When the potassium samarium antimonide K₃SmSb₂ (Ibam) is calculated with r2SCAN+rVV10, the energy of formation is -0.8 eV/atom.
We ran r2SCAN+rVV10 on the manganese rhodium antimonide MnRh₃Sb₄ (C2/c) and found that its density is 9.08 g/cm³, its cohesive energy is 4.47 eV/atom and its states at Fermi level is 0.50 per eV per atom.
We ran r2SCAN+U on the manganese iron rhenium fluoride Mn₃FeRe₃F₂₁ (Cc) and found that its density is 5.10 g/cm³ and its energy above competing phases is 23 meV/atom.
We ran r2SCAN+U on La2NiMnO6 (P321) and found that its density is 6.75 g/cm³.
When the magnesium manganese fluoride MgMn₂F₆ (P4₂/mnm) is calculated with r2SCAN+U, the shear modulus is 36 GPa and the Young's modulus is 95 GPa.
When the magnesium manganese oxide Mg₃Mn₂O₅ (R-3m) (double counting: following, bands: pbesol, kelvin: 600) is calculated with PBEsol+DMFT at 600 K with no U on the anions, the magnetic ions' share of the states at the poorer edge of the gap by DMFT, taken as 0 if there is no gap or a wide band sets it is 0.00 %.
We ran r²SCAN on TiNbMn2Ge2 (P-62m) and found that its bulk modulus is 134 GPa.
We ran r²SCAN on the yttrium boride Y₇B₃ (P3) and found that its calculated band gap is 0.0 eV.
When Zr2WN4 (Cm) is calculated with r²SCAN, the net moment is 0.0 μB/atom.
When the iron beryllium silicide Fe₄Be₃Si (I4/mcm) is calculated with GGA-PBEsol, the net moment is 0.7 μB/atom.
We ran r²SCAN on the titanium chromium carbide Ti₃CrC₄ (Cmmm) and found that its energy of formation is -0.7 eV/atom.
When Nb3Mn3BeSiP (P-6) is calculated with r²SCAN, the density is 6.83 g/cm³, the cohesive energy is 5.09 eV/atom and the states at Fermi level is 0.585 per eV per atom.